First-principles data

RPBE//rev-vdW-DF2 gives the HCO adsorbate on the Rh(211) slab with a pre-existing adlayer of 1.7 Cp rings/nm² (surface cell area 1.78 nm²) (remark: the same calculation in rev-vdW-DF2 missed its lab check on clean surfaces; the search may have missed a lower arrangement of the layer; the clean surface's cell may differ in width) a weakening of adsorption relative to the clean surface (positive if weaker) of -0.35 eV.